Calculated properties

ThSi2-type BaGe2, r2SCAN-optimized geometry | HSE06 + Boltzmann transport with a constant mean free path (remark: the same calculation in r2SCAN missed its lab check) | apparent carrier density from the size of the mean Hall coefficient at 295 K: 1.48 ×10²² cm⁻³ | Hall mobility at 295 K per nm of mean free path: 1.27 cm²/(V s)
amorphous SiOC (9 at.% C, no H, modeled as Si42C10O64), one HCl molecule, in the ring of 12 Si, 1 C and 11 O forming one cell's limiting constriction, whose centre lies 2.72 Å from the nearest atom of the undistorted network, shortest contact 1.94 Å for H···O | r2SCAN+rVV10 (remark: the glass is a bond-switching model; for the intact gas, which may also react with the glass; the top is approximate, as no saddle converged) | length of the hop over the barrier: 3.2 Å | largest net move of an atom of the glass in the hop over the barrier: 0.1 Å | barrier of that single hop from its shallower side (at coarser settings): 0.01 eV | barrier of that single hop from its deeper side (at coarser settings): 0.18 eV
metal-insulator-metal stack (amorphous Al2O3, Mo(110) electrodes, O excess of 6.2 atoms/nm²), O atom (bonded to 1 Al at 1.88 Å and 3 Mo at 2.06 to 2.17 Å; 1.2 Å outside the electrode's outer plane) in a stack | r2SCAN ΔSCF (remark: atoms' shifts narrowly missed their lab check; one small model of the interface; the stack has a lower, rebuilt form; the oxide's binding energies are probably too high) | core-level O 1s binding energy (from the Fermi level, calibrated to one measured line): 530.91 eV
In-Hf-Zn-O in the amorphous phase, cation composition In:Hf:Zn = 3:1:2 | r²SCAN (remark: a learned potential made the glass; not checked against measurements) | mean In-O bond length: 2.187 Å | mean Hf-O bond length: 2.133 Å | mean Zn-O bond length: 2.028 Å | mean coordination number of In: 5.62 | mean coordination number of Hf: 6.28 | mean coordination number of Zn: 4.33
gas-phase reaction cyclo[C(CH2CH3)(SiH3)CHCHCHCH] → cyclo[CH(CH2CH3)CHCHCHCH] + SiH2 | CCSD(T)//PBE0-D3(BJ) (remark: not checked against measurements) | reaction enthalpy at 298 K: 240.3 kJ/mol
the gas-phase ion-pair formation e⁻ + HfF4(py) → HfF4⁻ + pyridine⁺ + e⁻, py: pyridine | ωB97M-V//ωB97X-D3(BJ) (remark: not checked against measurements) | thermochemical threshold energy at 0 K: 9.87 eV
polar Pca2_1 Hf0.5Zr0.5O2(001) slab between the (110) faces of two tungsten electrodes shorted together, 8 cation planes thick, ordered alloy, bcc W strained to fit the film, abrupt single-domain model, polarization counted from cubic fluorite, with 1/2 N added for each outermost cation at its top interface, polarized toward the top interface, planes counted from the interface that the polarization points away from | r2SCAN+rVV10 (remark: not checked against measurements) | out-of-plane polar cation-anion offset in cation plane 2: 0.29 Å | out-of-plane polar cation-anion offset in cation plane 3: 0.30 Å | out-of-plane polar cation-anion offset in cation plane 4: 0.31 Å | out-of-plane polar cation-anion offset in cation plane 5: 0.31 Å | out-of-plane polar cation-anion offset in cation plane 6: 0.31 Å | out-of-plane polar cation-anion offset in cation plane 7: 0.32 Å
conversion of surface-bound RuCl4 and BH2 into surface-bound RuCl3 and BH2Cl on Ru(0001) | rev-vdW-DF2 (remark: this method missed its lab check; further bonds break past the saddle) | activation barrier from the separately adsorbed reactants: 0.56 eV
amorphous In-Zn oxide (In:Zn = 1:5), H atom (neighbours Zn at 1.67 Å (which has 3 O), Zn at 1.68 Å (3 O); nearest O at 2.27 and 2.49 Å) at interstitial H (charge 0; as H on metal; nearest metals Zn at 1.7 Å, Zn at 1.7 Å, In at 2.8 Å, Zn at 3.0 Å and In at 3.0 Å) | r²SCAN (remark: a learned potential made the glass; the structure isn't a minimum in HSE06; this form is never the stable one in HSE06) | isotropic ¹H hyperfine coupling: 258 MHz | principal ¹H hyperfine value (smallest in size): 257 MHz | principal ¹H hyperfine value (middle in size): 258 MHz | principal ¹H hyperfine value (largest in size): 259 MHz
clean NiSi(010) surface (indexed in Pnma with b as the shortest axis), surface Si atom (bonded to 4 Ni and Si, and to I of the adsorbate; level with the adsorbate-free surface's top heavy atom; one of 2 alike) beside intact adsorbed SiH2I2, adsorption density 0.89 nm⁻² | r2SCAN ΔSCF on r2SCAN+rVV10 geometries (remark: its lab check passed, but had no case like this; the thin slab distorts; the surface is metastable, as it has a lower form; partly dissociated, with a bond stretched by over 18%; at best metastable, as a reacted form is lower) | core-level Si 2p3/2 binding energy (from the Fermi level, calibrated to one measured line): 99.64 eV | core-level Si 2p3/2 binding-energy shift (relative to the substrate's own line): 0.08 eV | initial-state part of the Si 2p3/2 shift (relative to the substrate's own line): 0.14 eV | final-state (screening) part of the Si 2p3/2 shift (relative to the substrate's own line): -0.06 eV
NH3* + Cl* → NH2* + HCl* on Ru/Si-terminated CsCl-type RuSi(110) | r2SCAN+rVV10//rev-vdW-DF2 (remark: the same calculation in rev-vdW-DF2 missed its lab check) | activation barrier from the separately adsorbed reactants: 1.34 eV
hydroxylated MgO (111) facet (initially 13.1 bridging OH/nm²) at a surface uptake of 2.2 HF/nm², 0.92 nm² supercell | r2SCAN+rVV10 (remark: a rebuilt layer, which a real surface needn't reach) | mean Bader charge before the modification (surface Mg bonded to 1 F of the added atoms): 1.75 e | mean Bader charge after the modification (surface Mg bonded to 1 F of the added atoms): 1.75 e | mean length of the intact back bonds to O before the modification (surface Mg bonded to 1 F of the added atoms): 2.067 Å | mean length of the intact back bonds to O after the modification (surface Mg bonded to 1 F of the added atoms): 2.056 Å